Calculated properties

| Compound | Space group | Functional | (ρλ)_max (worst transport axis) [×10⁻¹⁶ Ω m²] |
|---|---|---|---|
| HfTi2Ni | P4/mmm, tetragonal | DFT-r2SCAN | 13.5 |
| YZrAs2 | R-3m, rhombohedral | DFT-r2SCAN | 16.6 |
| Zr2NiAl2 | C2/c, monoclinic | DFT-r2SCAN | 28.6 |
| Nb4GeC2Sb | P-6m2, hexagonal | DFT-r2SCAN | 12.9 |